Simulation summary

r²SCAN on HSE06 geometries predicts that a Ti-on-Si substitution in β-N4Si3 [P63/m] (defect charge -2, total spin 1, approximate point group Cs) has an integrated spin density summed over all N sites of 0.34 electrons, an integrated spin density summed over all Si sites of 0.27 electrons and an integrated spin density summed over all Ti sites of 1.40 electrons.